crystal, system, theory, result
first transition state in the aqueous cleavage of the Ge-O bond of Ge(OH)3-OSiH3 (a cluster model of SiGe's oxide) by HF, "1 further explicit water, etchant at 1 mol/L, associative path; at this point: Ge-F forms and 2 H transfers", ωB97M-V/SMD//B3LYP-D4, Ge-O Wiberg bond order (bond to the leaving group) 0.66; intrinsic atomic orbital charge on the central Ge 1.76 e; intrinsic atomic orbital charge on the leaving O -1.00 e; Ge-F Wiberg bond order (forming bond) 0.22
the fourth transition state in the aqueous cleavage of the Ge-O bond of GeF3-OSi(OH)3 (a cluster model of a silicate of Ge) by OH⁻, "3 further explicit waters, etchant at 1 mol/L, associative path; at this point: 2 H transfers", ωB97M-V/SMD//B3LYP-D4, Ge-O Wiberg bond order (bond to the leaving group) 0.55; intrinsic atomic orbital charge on the central Ge 1.78 e; intrinsic atomic orbital charge on the leaving O -1.02 e